{"compound": "(11-20) hexagonal KCuSe surface", "space_group": "P6_3/mmc", "system": "8.2-Å-thick slab", "method": "HSE12s", "electron affinity [eV]": 2.14}
{"compound": "monoclinic Cd5ZnS6", "space_group": "Pm", "method": "PBEsol", "computed widest gap near the Fermi level [eV]": 1.087, "computed gap between filled and empty levels [eV]": 1.087}
{"compound": "(010) orthorhombic SrLaAuSTe2 surface", "space_group": "Cmcm", "system": "21.6-Å-thick slab", "method": "PBEsol", "computed band gap [eV]": 0.58}
{"compound": "(100) tetragonal SrCoRuGe2 surface", "space_group": "I-4m2", "system": "8.2-Å-thick slab", "method": "HSE06", "computed smallest direct gap [eV]": 0.459}